Computed values

GGA-PBE gives the (100) surface of CoAuSi2 (space group Pmn21) (5.3 Å film) a D(E) averaged from about 0.2 eV below to about 0.2 eV above E_F of 0.501 states/eV per atom.